DFT results

tetragonal magnesium platinum phosphide (MgPt$_{5}$P) (space group P4/mmm, no. 123) (r2SCAN-relaxed structure) was studied in HSE06 + Boltzmann transport with a constant mean free path (remark: the same calculation in r2SCAN missed its lab check), where its 1/(e·abs(mean R$_{H}$)) at 295 K equals 1.62 ×10²² cm⁻³ and its ratio of Hall mobility to mean free path (in nm) at 295 K equals 2.41 cm2/V·s. tetragonal lutetium nickel silicide (LuNi$_{2}$Si$_{2}$) (space group I4/mmm, no. 139) (r2SCAN-relaxed structure) was studied in r2SCAN + Boltzmann transport with a constant mean free path (remark: this method missed its lab check; the bands' parts of the mean Hall coefficient nearly cancel, so unequal scattering could change even its sign), where its 1/(e·abs(mean R$_{H}$)) at 295 K equals 47.6 ×10²² cm⁻³ and its ratio of Hall mobility to mean free path (in nm) at 295 K equals 0.135 cm2/V·s.